Calculated properties

Within optB88-vdW//rev-vdW-DF2, side-chain bond scission in cyclo[C(CH(CH2)(CH3))CHCHC(CH3)CHCH]* to form cyclo[C(C(CH2)(CH3))CHCHC(CH3)CHCH]* and H* on Ru(10-15) (remark: not checked against measurements) is found to have a ΔrE for separately adsorbed species of -0.61 eV.